formula	system	method	remark	Si 2p BE shift vs. the same atom without the defect [eV]
SiO2 on the polar faces of 4H-SiC	Si atom (bonded to 4 O at 1.56 to 1.81 Å; 3.0 Å from the defect's centre; 4.8 Å into the amorphous SiO2 from the interface at the C face (000-1) of 4H-SiC) at an O vacancy (charge +2; 2.5 Å into the amorphous SiO2 from the interface at the C face (000-1) of 4H-SiC) in a stack	HSE06 ΔSCF	atoms' shifts narrowly missed their lab check; one small model of the interface; atoms move off their sites; the frozen core made Si's shifts 12% too large in test molecules; not converged with the cell's size	2.12